First-principles data

| crystal | space group | case | functional | remark | result |
|---|---|---|---|---|---|
| Rh(CO)2_ads on rhodium (100) | - | - | RPBE//rev-vdW-DF2 | the same calculation in rev-vdW-DF2 missed its lab check | formation energy (against Rh(s), CH4(g), H2O(g) and H2(g)) 2.74 eV |
| diamond cubic Si | Fd-3m | Au on Si's site next to interstitial Na, net spin 1 μB at charge +1 and 0 μB at charge 0 | HSE06 | the spin is unsure | mass-weighted displacement ΔQ between the charge states (+1/0) 1.64 amu^½ Å; largest displacement of an atom between the charge states (+1/0) 0.10 Å |